We ran DFT-PBEsol on PrCo2In (Pmma) and found that its enthalpy of formation is -0.19 eV atom⁻¹.